First-principles data

DFT (r2SCAN) run on S on Si's site with added H near the interface of SiO2 on Si(001), 4.0 Å into the Si from interface 1 (remark: one site in one model; shallow levels aren't counted) finished: stable charge q for E_V ≤ E_F ≤ E_C of Si = 1 e